Within r²SCAN+rVV10, Li-Ta co-doped wurtzite AlN with 8.33% Li and 8.33% Ta on the cation sites (stress-free, one quasi-random Al40Li4Ta4N48 cell) is found to have a mean q_B(Li) of 0.88 e.